Ag₅In in P6̄2m by DFT-PBEsol → bulk elastic modulus 110 GPa
FrRbK2OBr2 in I4mm by DFT-HSE06 → calculated direct band gap 2.157 eV, hole conductivity effective mass (directional harmonic mean) 1.835 mₑ
Mg₂Al₂S₃Te₂ in P3̄m1 by mTASK → CBM effective mass 0.34 mₑ
FeNbO₄ in F222 by DFT-PBEsol → formation energy per atom -2.08 eV/atom